DFT results

According to r2SCAN, HfZr₂N₃ (Pmmn, No. 59) has a N(E) within ~0.4 eV of EF of 0.309 states/eV per atom.
At the PBEsol level, the neutral point defect Ti_Hf (site 3 of 4) in Hf₄TiC₂N₃ (Cm, No. 8) (simulation box of 30 atoms) shows a N(E) within ~0.4 eV of EF of 0.263 states/eV per atom.
According to r2SCAN, Si₄GeC₃ (P4̄3m, No. 215) (remark: doubtful) has a N(E) within ~0.4 eV of EF of 0.094 states/eV per atom.
At the vdW-DF-C09 level, the neutral point defect Te_Se in PtSeTe (P3m1, No. 156) (simulation box of 27 atoms) (remark: doubtful) shows a N(E) within ~0.4 eV of EF of 0.337 states/eV per atom.
At the r²SCAN+SOC level, the neutral point defect V_La in La₄InSnGe₄ (P4/m, No. 83) (simulation box of 30 atoms) shows a N(E) within ~0.4 eV of EF of 0.451 states/eV per atom.
According to PBE+D3, CuAl7 (C2/m) has a N(E) within ~0.4 eV of EF of 0.374 states/eV per atom.
At the PBE level, the point defect Hg_Al in Al (Fm3̄m, No. 225) (1 in every 27 substituted) shows a N(E) within ~0.4 eV of EF of 0.397 states/eV per atom.
According to optB88-vdW, the neutral point defect V_Zr in TiZr₂N₃ (P3̄m1, No. 164) (simulation box of 24 atoms) has a N(E) within ~0.4 eV of EF of 0.343 states/eV per atom.